DFT results

When the helium–vanadium neutral-atom pair in isolation (lowest electronic state found, head-on collision, vs. center-of-mass energy) is calculated with scalar-relativistic ωB97M-V (remark: not checked against measurements), the apsis of the collision at 1000 eV is 0.2131 Å and the apsis of the collision at 3000 eV is 0.1108 Å.
We ran scalar-relativistic ωB97M-V on the antimony–gold neutral-atom pair in isolation (lowest electronic state found, head-on collision, vs. center-of-mass energy) (remark: not checked against measurements) and found that its apsis of the collision at 1 eV is 2.012 Å, its apsis of the collision at 3 eV is 1.922 Å, its apsis of the collision at 10 eV is 1.751 Å, its apsis of the collision at 30 eV is 1.539 Å, its apsis of the collision at 100 eV is 1.276 Å and its apsis of the collision at 300 eV is 1.023 Å.
We ran scalar-relativistic PBE0 on an isolated pair of neutral P and Cs atoms (lowest electronic state found, head-on collision, by centre-of-mass energy) (remark: not checked against measurements) and found that its apsis of the collision at 1 eV is 2.148 Å, its apsis of the collision at 3 eV is 1.950 Å, its apsis of the collision at 10 eV is 1.694 Å, its apsis of the collision at 30 eV is 1.438 Å, its apsis of the collision at 100 eV is 1.130 Å and its apsis of the collision at 300 eV is 0.832 Å.
We ran scalar-relativistic r2SCAN on the lithium–tellurium neutral-atom pair in isolation (lowest electronic state found, head-on collision, vs. center-of-mass energy) (remark: not checked against measurements) and found that its apsis of the collision at 1000 eV is 0.337 Å and its apsis of the collision at 3000 eV is 0.2042 Å.
We ran scalar-relativistic CCSD(T) on the gallium–lutetium neutral-atom pair in isolation (lowest electronic state found, head-on collision, vs. center-of-mass energy) (remark: not checked against measurements; less sure, as one determinant describes the pair poorly) and found that its apsis of the collision at 3 eV is 1.932 Å and its apsis of the collision at 10 eV is 1.674 Å.
We ran scalar-relativistic PBE0 on the beryllium–xenon neutral-atom pair in isolation (lowest electronic state found, head-on collision, vs. center-of-mass energy) (remark: not checked against measurements) and found that its apsis of the collision at 1 eV is 2.382 Å, its apsis of the collision at 3 eV is 1.932 Å, its apsis of the collision at 10 eV is 1.524 Å, its apsis of the collision at 30 eV is 1.202 Å, its apsis of the collision at 100 eV is 0.857 Å and its apsis of the collision at 300 eV is 0.605 Å.
When an isolated pair of neutral Ne and La atoms (lowest electronic state found, head-on collision, by centre-of-mass energy) is calculated with scalar-relativistic Hartree-Fock (remark: not checked against measurements), the apsis of the collision at 1 eV is 2.290 Å, the apsis of the collision at 3 eV is 1.959 Å, the apsis of the collision at 10 eV is 1.613 Å, the apsis of the collision at 30 eV is 1.292 Å, the apsis of the collision at 100 eV is 0.979 Å and the apsis of the collision at 300 eV is 0.749 Å.
We ran scalar-relativistic r2SCAN on an isolated pair of neutral Cd and Ir atoms (lowest electronic state found, head-on collision, by centre-of-mass energy) (remark: not checked against measurements; lacks spin-orbit coupling, which matters here) and found that its apsis of the collision at 1 eV is 2.089 Å, its apsis of the collision at 3 eV is 1.966 Å, its apsis of the collision at 10 eV is 1.755 Å, its apsis of the collision at 30 eV is 1.514 Å and its apsis of the collision at 100 eV is 1.236 Å.
When an isolated pair of neutral Cl and Ru atoms (lowest electronic state found, head-on collision, by centre-of-mass energy) is calculated with scalar-relativistic LDA (remark: not checked against measurements), the apsis of the collision at 1 eV is 1.614 Å, the apsis of the collision at 3 eV is 1.559 Å, the apsis of the collision at 10 eV is 1.429 Å, the apsis of the collision at 30 eV is 1.242 Å, the apsis of the collision at 100 eV is 1.004 Å and the apsis of the collision at 300 eV is 0.790 Å.
When an isolated pair of neutral Ne and Rb atoms (lowest electronic state found, head-on collision, by centre-of-mass energy) is calculated with scalar-relativistic LDA (remark: not checked against measurements), the apsis of the collision at 1000 eV is 0.4557 Å and the apsis of the collision at 3000 eV is 0.298 Å.
We ran scalar-relativistic MP2 on the vanadium–zirconium neutral-atom pair in isolation (lowest electronic state found, head-on collision, vs. center-of-mass energy) (remark: not checked against measurements; far from CCSD(T), as second order isn't enough) and found that its apsis of the collision at 10 eV is 1.365 Å and its apsis of the collision at 30 eV is 1.224 Å.
We ran scalar-relativistic PBE0 on the strontium–xenon neutral-atom pair in isolation (lowest electronic state found, head-on collision, vs. center-of-mass energy) (remark: not checked against measurements) and found that its apsis of the collision at 1000 eV is 0.704 Å and its apsis of the collision at 3000 eV is 0.4963 Å.
When the zinc–bromine neutral-atom pair in isolation (lowest electronic state found, head-on collision, vs. center-of-mass energy) is calculated with scalar-relativistic PBE0 (remark: not checked against measurements), the apsis of the collision at 1000 eV is 0.588 Å and the apsis of the collision at 3000 eV is 0.409 Å.
We ran scalar-relativistic MP2 on an isolated pair of neutral Cd and Te atoms (lowest electronic state found, head-on collision, by centre-of-mass energy) (remark: not checked against measurements) and found that its apsis of the collision at 1 eV is 2.084 Å, its apsis of the collision at 3 eV is 1.955 Å, its apsis of the collision at 10 eV is 1.741 Å, its apsis of the collision at 30 eV is 1.504 Å and its apsis of the collision at 100 eV is 1.231 Å.
When the molybdenum–osmium neutral-atom pair in isolation (lowest electronic state found, head-on collision, vs. center-of-mass energy) is calculated with scalar-relativistic MP2 (remark: not checked against measurements; lacks spin-orbit coupling, which matters here; less sure, as one determinant describes the pair poorly; far from CCSD(T), as second order isn't enough), the apsis of the collision at 1 eV is 1.589 Å and the apsis of the collision at 3 eV is 1.560 Å.
When the carbon–nickel neutral-atom pair in isolation (lowest electronic state found, head-on collision, vs. center-of-mass energy) is calculated with scalar-relativistic LDA (remark: not checked against measurements), the apsis of the collision at 1000 eV is 0.3414 Å and the apsis of the collision at 3000 eV is 0.2117 Å.